DFT results

crystal; symmetry; system; theory; remark; result; experiment
AgPbSeI; R3m; -; GGA-PBEsol; -; "elastic constant C33 57.30 GPa; elastic constant C44 12.60 GPa; Poisson's ratio (Hill average) 0.386; longitudinal speed of sound in a polycrystal 2.839 km/s; transverse speed of sound in a polycrystal 1.222 km/s; elastic Debye temperature 135.6 K"; -
Al5PSb4; I-4; +1.2% (001) biaxial strain; DD-PBE0; -; calculated smallest direct gap 1.992 eV; -
Sc3Se2S; Immm; -; HSE06; -; lowest optical phonon at the zone centre (negative if imaginary) 94.70 cm⁻¹; -
Li2TiF6; Fm-3m; -; vdW-DF2; -; "lowest optical phonon at the zone centre (negative if imaginary) -220.8 cm⁻¹; onset of strong absorption (10 per μm) 4.739 eV; reflectance at 589 nm 6.370 %; refractive index at 589 nm 1.675; extinction coefficient at 589 nm 0.000; refractive index at 193 nm 1.263"; -
Ba3Lu4O9; R32; +2% (0001) biaxial strain; GGA-PBEsol; -; "lowest optical phonon at the zone centre (negative if imaginary) 24.38 cm⁻¹; mean electronic relative permittivity 4.387; long-wavelength refractive index (mean over directions) 2.095; birefringence (extraordinary less ordinary index) 0.030"; -
IrPd3; I4/mmm; -; WC; -; calculated band gap 0.00 eV; -
HfTaNi6; P-6m2; -; GGA-PBEsol; -; "density of states within about 0.2 eV of the Fermi level 0.466 states/eV per atom; shear modulus (Hill average) 94.53 GPa; Young's modulus (Hill average) 248.8 GPa; elastic constant C11 378.2 GPa; elastic constant C12 157.9 GPa; elastic constant C13 139.3 GPa"; -
wurtzite AlN; P6_3mc; -2.25% biaxial strain in (11-20), no Poisson relaxation; HSE06; -; calculated smallest direct gap 5.982 eV; unstrained AlN (P63mc): band gap = 6.3 eV (direct)
Na3HF2; Immm; -; LDA; -; "mean electronic relative permittivity 2.274; long-wavelength refractive index (mean over directions) 1.508"; -
Ti4PtZn; Cmmm; -; HSE06; -; calculated band gap 0.00 eV; -
L10 PtPd; -; cell parameters taken from MnPd; GGA-PBEsol; -; "density of states within about 0.4 eV of the Fermi level 1.115 states/eV per atom; highest zone-centre vibration of the computed cell 219.4 cm⁻¹"; -
Sc2GeC; P6_3/mmc; -; MACE-MPA-0 (machine-learned potential); without LO-TO splitting; highest zone-center phonon 473 cm-1; -